Calculated properties

SiCl(CH3)3* on Mo(110) was studied in detailed balance with unit sticking on optB88-vdW//rev-vdW-DF2 (remark: the same calculation in rev-vdW-DF2 missed its lab check on binding energies), where its log10 of the desorption rate constant in s⁻¹ at 200 °C equals 8.3, its log10 of the desorption rate constant in s⁻¹ at 300 °C equals 9.5 and its log10 of the desorption rate constant in s⁻¹ at 400 °C equals 10.4.